At the ωB97M-V//r²SCAN+rVV10 level, the reaction GeCl2(g) → GeCl2* (addition to dangling bonds; the Ge atom bridges the two sites) at two neighbouring rebonded atoms at a step's foot (bare Si and bare Si) on otherwise H-covered Si(001)-2×1 with rebonded SB steps (4.73 nm² cell) (remark: not checked against measurements; one of the step's bonds has already formed) shows a pre-reaction adsorption energy, negative when bound of -2.89 eV.
At the HSE06-D3(BJ)//r²SCAN+rVV10 with a CCSD(T) cluster correction level, the etch step (*O)2SiF2 + COF2(g) → (*O)SiF3 + *OCOF (COF2 breaking the Si-O back bond; once the site has reacted with 1 HF) on α-cristobalite SiO2(101) slab terminated by 4.9 single Si–OH groups per nm² of surface (1.63 nm² slab model) (remark: not checked against measurements) shows an initial-state adsorption energy E_ad (negative for binding) of -0.40 eV and a ΔE (separated reactants → product) of -0.18 eV.
According to HSE06-D3(BJ)//r²SCAN+rVV10, the reaction SiH3Cl(g) → SiH3* + Cl* (dissociative adsorption; SiH3 goes to the Ge atom and Cl to the Si atom) at the two atoms of one dimer (bare Si and bare Ge) on otherwise H-covered Si(001) with a (2×1) reconstruction (lateral cell area of 2.36 nm²) (remark: not checked against measurements) has a pre-reaction adsorption energy, negative when bound of -0.53 eV and a reaction energy ΔE, separated reactants → product of -2.32 eV.
According to r²SCAN+rVV10, the reaction OH* + EtSH → SEt* + H2O (surface group's replacement) on hydroxylated monoclinic HfO2(-111), with 2.3 terminal OH and 2.3 bridging OH per nm² (1.31 nm² cell) (remark: not checked against measurements) has a pre-reaction adsorption energy, negative when bound of -1.12 eV, an energy change on going from the separated reactants to the separated products of 0.08 eV, an energy of reaction from isolated reactants to isolated products, at the best site identified of -0.15 eV, a pre-desorption reaction energy, from separated reactants to adsorbed products of -1.04 eV and a product desorption energy of 1.13 eV.
According to RPBE//r²SCAN+rVV10, the reaction H2(g) + CH3* → H* + CH4(g) (exchange with a surface group; the molecule's H atom bonds to the surface group's C atom, and the rest of the molecule stays on the surface) at a surface Ga atom on otherwise clean GaP(001)-2×4 with mixed dimers (a neighbouring P bears H, 2.36 nm² cell) (remark: not checked against measurements) has a pre-reaction adsorption energy, negative when bound of 0.04 eV, an energy change on going from the separated reactants to the separated products of -0.48 eV, a pre-desorption reaction energy, from separated reactants to adsorbed products of -0.42 eV and a product desorption energy of -0.06 eV.
At the HSE06-D3(BJ)//r²SCAN+rVV10 level, the reaction SiH4(g) + H* → SiH3* + H2(g) (exchange with a surface group; the molecule's Si atom gives one of its own H atoms to the leaving group, and takes the surface's) at a surface N adatom on H-covered GaN(0001)-2×2 with N adatoms (1.05 nm² cell) (remark: not checked against measurements) shows a pre-reaction adsorption energy, negative when bound of -0.34 eV and an energy change on going from the separated reactants to the separated products of -0.56 eV.
According to r²SCAN+rVV10, the etch step HF(g) → F (on 1 In) + H (on 1 O) (HF splitting its H-F bond, starting over In and O) on hydroxylated bixbyite In2O3(111), with 3.4 bridging OH per nm² (1.78 nm² slab model) (remark: not checked against measurements) has an initial-state adsorption energy E_ad (negative for binding) of -1.05 eV and a ΔE (separated reactants → product) of -1.55 eV.
At the HSE06-D3(BJ)//r²SCAN+rVV10 with a CCSD(T) cluster correction level, the etch step H(g) → H (on its neighbour Ge), with none of the surface's bonds parted (the first reaction of H• near the Ge-Ge back bond of (*Ge)3GeCl) on mono-Cl-terminated Ge(111), one Cl per top-layer Ge (A = 1.25 nm² per surface cell) (remark: not checked against measurements) shows a binding energy of the reactant on the surface before reaction (negative if bound) of -0.01 eV.
At the r²SCAN+rVV10 level, the reaction N-SiH(NMe2)2* + N2H4 → N-SiH(NMe2)(NHNH2)* + HNMe2 (co-reactant's ligand exchange; following N-H* + SiH(NMe2)3 → N-SiH(NMe2)2* + HNMe2; the grafted Si is bonded to one NH of the surface) on β-Si3N4(0001) surface with 6.0 NH2/nm² and 6.0 NH/nm² (lateral cell area of 1.50 nm²) (remark: not checked against measurements) shows a pre-reaction adsorption energy, negative when bound of -0.52 eV, an energy change on going from the separated reactants to the separated products of 0.14 eV, an energy of reaction from isolated reactants to isolated products, at the best site identified of -0.07 eV, a pre-desorption reaction energy, from separated reactants to adsorbed products of -0.26 eV and a product desorption energy of 0.40 eV.